{"compound": "zincblende zinc monoxide", "experimental value": "band gap = 3.27 eV (zinc blende)", "method": "GW (G0W0@PBE)", "calculated band-gap energy [eV]": 1.66}
{"compound": "monoclinic Hf2Sb2TeSe", "space_group": "P2_1/m", "system": "at p = 3 GPa", "method": "HSEsol", "calculated band-gap energy [eV]": 0.00}
{"compound": "B3InN2As2", "space_group": "P3m1", "method": "LDA", "calculated band-gap energy [eV]": 0.00}
{"compound": "Nb2MoRu9", "space_group": "P4/mmm", "method": "TPSS", "calculated band-gap energy [eV]": 0.00}
{"compound": "AgTaO3", "space_group": "Pm-3m", "method": "HSE06@PBE", "calculated band-gap energy [eV]": 3.31}
{"compound": "hexagonal B3N2Sb", "space_group": "P6_3/mmc", "method": "r2SCAN", "calculated band-gap energy [eV]": 0.00}
{"compound": "HfZrTi2O8", "space_group": "C222", "method": "HSE03", "calculated band-gap energy [eV]": 3.45}
{"compound": "In2GaAlAs4", "space_group": "Pm", "system": "+1.5% biaxial strain in the (100) plane", "method": "HSE06", "calculated band-gap energy [eV]": 0.58}